First-principles data

DFT (PBEsol) run on orthorhombic perovskite strontium zirconium oxide in Pnma, uniaxially strained by -3% along [010], zero transverse strain (remark: doubtful) finished: directional harmonic mean hole mass ⟨1/mh*⟩⁻¹ = 1.483 m_e
r2SCAN+D3(BJ) run on Ca2RbAsSe in I-4m2 finished: directional harmonic mean hole mass ⟨1/mh*⟩⁻¹ = 1.341 m_e
DFT (r2SCAN) run on scandium orthotantalate (ScTaO4) in I41/a, [110], [001] shear strain component = +3.38% finished: directional harmonic mean hole mass ⟨1/mh*⟩⁻¹ = 1.796 m_e, E(ε) − E(0) = 0.512 meV per atom, shearing stress = 0.409 GPa
PBE+D3(BJ) run on Mo2Se3Te in Pmm2 finished: directional harmonic mean hole mass ⟨1/mh*⟩⁻¹ = 1.120 m_e
LAK run on MgGeNP in P3m1, under uniaxial strain of +1% in the [11-20] direction finished: directional harmonic mean hole mass ⟨1/mh*⟩⁻¹ = 0.399 m_e
DFT (PBEsol) run on Li8GeO6 in R-3 (remark: doubtful) finished: directional harmonic mean hole mass ⟨1/mh*⟩⁻¹ = 1.387 m_e
PBE+D3(BJ) run on In6Se5S, nanosheet, uniaxially strained by +2% along a shortest lattice vector finished: directional harmonic mean hole mass ⟨1/mh*⟩⁻¹ = 7.688 m_e
DFT (r2SCAN) run on strontium selenogallate (SrGa2Se4) in Cccm, (010) plane strained biaxially by +2.4%, remaining dimensions unchanged finished: directional harmonic mean hole mass ⟨1/mh*⟩⁻¹ = 0.723 m_e, E(ε) − E(0) = 8.600 meV per atom, average in-plane stress (tensile positive) = 2.058 GPa
DFT (PBE) run on Pb2Cs2Cl5Br in Cmmm finished: directional harmonic mean hole mass ⟨1/mh*⟩⁻¹ = 0.184 m_e
GLLB-SC run on titanium(IV) oxide (TiO2) in P42/nmc (remark: doubtful) finished: directional harmonic mean hole mass ⟨1/mh*⟩⁻¹ = 2.235 m_e; vs experiment: TiO2 (anatase, I41/amd): hole mass = 0.8 m_e (298 K)
DFT (r2SCAN) run on Cd2SSe in Cm, +3% shear strain between [100] and [010] finished: directional harmonic mean hole mass ⟨1/mh*⟩⁻¹ = 0.339 m_e, E(ε) − E(0) = 1.086 meV per atom, shearing stress = 0.424 GPa
r2SCAN+rVV10 run on CdSnO2 in P4mm, 6 GPa (remark: doubtful: the gap is so narrow that the bands may be inverted) finished: directional harmonic mean hole mass ⟨1/mh*⟩⁻¹ = 0.610 m_e
rVV10 run on MoW3Se8 in Imm2, under uniaxial strain of -3% in the [001] direction finished: directional harmonic mean hole mass ⟨1/mh*⟩⁻¹ = 1.000 m_e, E(ε) − E(0) = 10.34 meV per atom, applied uniaxial stress (σ > 0 for tension) = -5.259 GPa
GLLB-SC run on elemental silicon clathrate VIII finished: directional harmonic mean hole mass ⟨1/mh*⟩⁻¹ = 0.434 m_e; vs experiment: Si (phase not stated): hole mass = 0.56 m_e (4.2 K)
DFT (PBEsol) run on Sn2PbSrO6 in I-42m finished: directional harmonic mean hole mass ⟨1/mh*⟩⁻¹ = 1.367 m_e
PBE+D4 run on zabuyelite (dilithium carbonate) (remark: doubtful) finished: directional harmonic mean hole mass ⟨1/mh*⟩⁻¹ = 5.862 m_e